| formula | symmetry | case | functional | remark | result |
|---|---|---|---|---|---|
| AlAsIn3P3 | P3m1, No. 156 | -2.25% biaxial strain in the (0001) plane | PET-MAD-S 1.6+D3(BJ) (machine-learned potential) | - | strain energy per atom 11.72 meV/atom; mean in-plane stress σ∥ (positive = tensile) -3.483 GPa |
| Se3Sn4Ta4Te | I4mm, No. 107 | +2% biaxial strain in the (001) plane, other dimensions held | r2SCAN+D3(BJ) | doubtful | strain energy per atom 9.941 meV/atom |
| LiMgFeO3 | Imm2 | +0.75% uniaxial strain along [001] | rigid-ion Morse (force field) | - | strain energy per atom 0.353 meV/atom; uniaxial stress (+ tensile, − compressive) 1.734 GPa |
| GaIn7P5Sb3 | R3m, No. 160 | -0.75% biaxial strain in the (0001) plane | r²SCAN | - | strain energy per atom 1.229 meV/atom; mean in-plane stress σ∥ (positive = tensile) -0.940 GPa |